{"formula": "CH3CH(CH3)NCHCH3 adsorbed on Al/Cu-terminated η2-CuAl(001) (axes b < c < a)", "xc": "r2SCAN+rVV10//rev-vdW-DF2", "remark": "the same calculation in rev-vdW-DF2 missed its lab check on binding energies", "Gibbs adsorption energy within the harmonic approximation at 200 °C and 10 Pa [eV]": -0.27, "Gibbs adsorption energy within the harmonic approximation at 300 °C and 10 Pa [eV]": 0.03, "Gibbs adsorption energy within the harmonic approximation at 400 °C and 10 Pa [eV]": 0.32}